Simulation summary

La4FeSb2Se10 (Pbcm) by r2SCAN+rVV10 → distance to the convex hull 5 meV/atom, E_coh 4.72 eV atom⁻¹, volumetric mass density 6.36 g/cm³, E_form (SOC) -1.512 eV atom⁻¹
monoclinic CeTl2Br2Cl4 (C2/m) by r2SCAN+rVV10 → distance to the convex hull 44 meV/atom, E_coh 3.62 eV atom⁻¹, volumetric mass density 5.06 g/cm³, E_form (SOC) -1.662 eV atom⁻¹